oxygen-vacancy–hydrogen complex near the interface of an amorphous HfO$_2$ film on amorphous In$_3$GaZn$_2$O$_8$, 0.5 Å into the amorphous In3GaZn2O8 from interface 1 | DFT-r2SCAN (remark: one site in one model; one charge is only metastable; the passivant doesn't stay bonded at the defect; the same calculation in HSE06 missed its lab check) | (+3/+2) charge transition level above the VBM of amorphous In$_3$GaZn$_2$O$_8$: 1.26 eV
oxygen-vacancy–hydrogen complex near the interface of an amorphous Al$_2$O$_3$ film on amorphous In$_3$GaZn$_2$O$_8$, 2.6 Å into the amorphous In3GaZn2O8 from interface 1 | DFT-HSE06 (remark: one site in one model; a metastable level; the glass itself may hold the carrier; the passivant doesn't stay bonded at the defect; this method missed its lab check) | (+2/+1) charge transition level above the VBM of amorphous In$_3$GaZn$_2$O$_8$: 1.42 eV